According to hybrid DFT (HSE06), BiCuBaS<sub>3</sub> (P2<sub>1</sub>/m) (+1.5% axial strain along [010] at fixed cross-section) has a calculated band gap of 1.78 eV.